1. zinc titanium nitride ZnTi$_{6}$N$_{4}$ in Cmcm, No. 63: DFT-r2SCAN coherence length without defects in r2SCAN 399 nm, London penetration depth without defects in r2SCAN 87 nm, product of λ and the phonons' mean square energy in r2SCAN 634 meV², logarithmic mean energy of the phonons that couple 31.2 meV
2. Ti$_{8}$C$_{2}$N in C2/m, No. 12: DFT-r2SCAN coherence length without defects in r2SCAN 664 nm, London penetration depth without defects in r2SCAN 93 nm, product of λ and the phonons' mean square energy in r2SCAN 468 meV², logarithmic mean energy of the phonons that couple in r2SCAN 25.1 meV